Diffusion of interstitial S in molybdenum disilicide (MoSi2) (I4/mmm) (rate-limiting saddle for diffusion confined to the (001) plane, S bonded to 2 Si and 3 Mo, with host Si atoms pushed off their ideal sites) was studied in r²SCAN, where its shortest S-Si distance equals 2.05 Å, its shortest S-Mo distance equals 2.13 Å, its distance of S from the nearest ideal Si site (a vacated one) equals 1.45 Å and its length of S's hop equals 1.24 Å.